{"compound": "rhombohedral AgNiPt₂", "space_group": "R3̄m", "system": "(112̄0) surface, 6.8 Å film", "method": "HSE06", "remark": "doubtful: it includes the strain energy of another functional's geometry", "surface energy [J/m²]": 1.68}